First-principles data

crystal & system & theory & remark & result \\
\hline
diamond-cubic carbon & Ruᵢ migration, charge state 0, unpaired electrons: 2 & r2SCAN & If the spin changes on the way, to 0 unpaired electrons, the barrier in r2SCAN could be as low as 4.01 eV; If the spin changes on the way, to 0 unpaired electrons, the barrier in HSE06 could be as low as 3.85 eV & E_mig for diffusion in three dimensions 4.20 eV \\
rhombohedral lanthanum aluminate & Cuᵢ migration, charge state +1 & r2SCAN & - & barrier to long-range migration in three dimensions 1.08 eV \\
ZrO2 & Si migration by the vacancy mechanism, monoclinic, on Zr's site, paired with a vacancy of Zr, charge -4 & RPA+ on HSE06's orbitals & In earlier runs, with structures that HSE06 relaxed itself, its barrier was 4.60 eV, so r2SCAN's may not suit this or the later methods; this method missed its lab check & migration barrier in the (0 1 1̄) plane 4.68 eV \\
monoclinic hafnium oxide & Crᵢ migration, charge state +3, unpaired electrons: 3 & HSE06 & - & [1 0 1] migration barrier 2.55 eV \\